First-principles data

We ran HSE06 on Ag4 Ga4 S1 Se6 Te1 in P1, triclinic (remark: doubtful: it includes the strain energy of another functional's geometry) and found that its energy of mixing from Ag2Ga2SSe3 and Ag2Ga2TeSe3 in the P1 structure is -23.93 meV/atom.